DFT results

Compound, Space group, Case, Functional, Remark, "Initial-state N 1s BE shift vs. pristine bulk (one atom at 3.9 Å from the defect center, lower-valued of 2 distinct environments there) [eV]", "N 1s BE(defective) − BE(pristine), initial state only, single atom, higher-valued of 2 kinds of site at 3.9 Å from the defect centre [eV]", "Initial-state N 1s core-level binding energy shift relative to the pristine crystal, averaged over 2 atoms at 4.5 Å from the defect center (lower value of 2 inequivalent site types at that distance) [eV]", "Nitrogen 1s initial-state chemical shift in binding energy, referenced to the perfect lattice and averaged over the 2 atoms in the higher-valued of 2 distinct sets lying 4.5 Å from the centre of the defect [eV]", N 1s binding energy shift relative to defect-free bulk in the initial-state approximation (single atom 6.3 Å from the defect centre) [eV]
wurtzite AlN, P63mc, "C on N's site next to S on N's site, charge 0", r²SCAN, such values missed their lab check, -0.24, 0.05, -0.28, 0.07, 0.38